Computed values

VASP (PBEsol, Makov-Payne) run on fourfold-coordinated N adjacent to Sn and Nb in HfO2 at Δμ(O) = −3 eV finished: energy depth of the first captured electron = 0.701 eV, optical ionisation energy of the first captured electron = 1.32 eV, correlation energy U of the defect center = 0.371 eV, binding energy (BE) = 0.946 eV